formula, space group, system, functional, remark, result
Be₂Cd₂S₃Se, P3m1, -, PET-OMat-S (machine-learned potential), without LO-TO splitting, top zone-centre optical mode 599 1/cm
In₂Al₂PSb₃, R3m, -3% equibiaxial strain in (0001), PET-OMat-S (machine-learned potential), -, strain-induced change in total energy 15.90 meV atom⁻¹; mean in-plane stress σ∥ (positive = tensile) -2.856 GPa
Ti3RuRh2, P4/mmm, -, r2SCAN, without LO-TO splitting, top zone-centre optical mode 277 1/cm
Nb₃Mo₅, P4mm, -, PBEsol, -, second-order elastic constant C44 76.36 GPa; Poisson's ratio (Hill) 0.324; polycrystalline longitudinal sound velocity 6.156 km s⁻¹; transverse acoustic velocity vT in polycrystalline form 3.141 km s⁻¹; elastic Debye temperature θD 415.2 K
Ni₄N, Pm3̄m, +2.4% equibiaxial strain in (001), MS-B86bl, -, strain-induced change in total energy 11.65 meV atom⁻¹; mean in-plane stress σ∥ (positive = tensile) 8.360 GPa
CdI2-type SiS₂, P3̄m1, -1.5% equibiaxial strain in (0001), HSE06+D3, -, calculated bandgap energy 2.21 eV
TiAg₅, P4/mmm, constrained to the ZrAg₅ lattice, HISS, -, magnetic moment 0.27 μ_B/atom
SnGe₃Si₂N₈, R3̄m, -, MS0, -, formation energy per atom -0.15 eV/atom
CuInAl₃GaO₈, R3m, -1% equibiaxial strain in (0001), M06, -, calculated bandgap energy 2.29 eV
ordered Ga₀.₅Al₀.₅P, R3m, -, GFN1-xTB (tight binding), -, wavenumber of the lowest-lying optical phonon at the Brillouin zone centre (negative if imaginary) 82.43 1/cm
Cr₇Ge, Pm3̄, +0.5% equibiaxial strain in (001), PBEsol, -, D(E) averaged from about 0.2 eV below to about 0.2 eV above EF 0.913 states/eV per atom; strain-induced change in total energy 0.998 meV atom⁻¹; mean in-plane stress σ∥ (positive = tensile) 2.669 GPa
Ba₂LuFeO₆, Fm3̄m, -, HSE06, not the ground state, mass density 7.480 g/cm^3; mean nearest-neighbour distance 2.099 Å; unit-cell edge length a 8.113 Å; average nearest-neighbor distance at the 6-coordinate Lu site 2.192 Å
AuRhF4, Cmmm, -, vdW-DF3-opt1, -, atomic volume 15.1 Å3/atom
V2AlC MAX phase, P63/mmc, -1.5% biaxial strain in the (11-20) plane, PBEsol, -, atomic volume 11.4 Å3/atom
TiW₃S₆Te₂, P3m1, -, BEEF-vdW, -, calculated bandgap energy 0.00 eV
Ga₂Te₃, R3̄m, -, LDA, -, D(E) averaged from about 0.2 eV below to about 0.2 eV above EF 0.431 states/eV per atom
Na₂Pb₂S₃, C2/m, -, PBEsol, -, bulk modulus B 25 GPa
SrYPtGa, Amm2, constrained to the CaYPtGa lattice, HSE06, -, calculated bandgap energy 0.00 eV
MgWS₄, P2/c, -, r2SCAN, -, atomic volume 20.5 Å3/atom
Ta₂Nb₄Mo₅W, Cm, -, TM, doubtful: it includes the strain energy of another functional's geometry, formation energy per atom -0.08 eV/atom
K₂CaCdSb₂, P4̄m2, -, PET-OMat-S (machine-learned potential), -, bulk modulus B 20 GPa
Cd₃SeC₃, P6̄m2, constrained to the Ca₃SeC₃ lattice, HSE06, -, D(E) averaged from about 0.2 eV below to about 0.2 eV above EF 0.324 states/eV per atom
Sc₂Ru₃Sn, C2/m, -, PBEsol, -, atomic volume 15.9 Å3/atom
BAl4As4Sb, Imm2, -, LDA, doubtful, mh* (harmonic average over directions) 0.359 m_0
Mn₂VAl₃, P4/mmm, -, HSE06, doubtful, second-order elastic constant C44 95.41 GPa; Poisson's ratio (Hill) 0.178; polycrystalline longitudinal sound velocity 6.771 km s⁻¹; transverse acoustic velocity vT in polycrystalline form 4.237 km s⁻¹; elastic Debye temperature θD 566.0 K
ordered CaS₀.₂Se₀.₈, Immm, -, PBEsol, -, Voigt–Reuss–Hill shear modulus 36.08 GPa; E_VRH 88.47 GPa; Poisson's ratio (Hill) 0.226; polycrystalline longitudinal sound velocity 5.255 km s⁻¹; transverse acoustic velocity vT in polycrystalline form 3.126 km s⁻¹
MgPtIn, I4mm, -, LDA, doubtful: it includes the strain energy of another functional's geometry, formation energy per atom -0.55 eV/atom
CsRbLi2Mg2O4, Cm, -, PBEsol, -, electron effective mass m* 0.39 m_0
MnSiAl, P4₂/mmc, -, HSE12s, -, magnetic moment 1.18 μ_B/atom
GaVO4, F-43m, -, r2SCAN, -, wavenumber of the lowest-lying optical phonon at the Brillouin zone centre (negative if imaginary) -58.65 1/cm
Pb5CdS5Se, P3m1, "+2% uniaxial strain along [0001], other dimensions held", r2SCAN, -, strain-induced change in total energy 2.544 meV atom⁻¹; tension-positive uniaxial stress 1.417 GPa
In₄AlPAs₄, Imm2, "ε_[100] = +3%, uniaxial", HSE06, -, wavenumber of the lowest-lying optical phonon at the Brillouin zone centre (negative if imaginary) 49.01 1/cm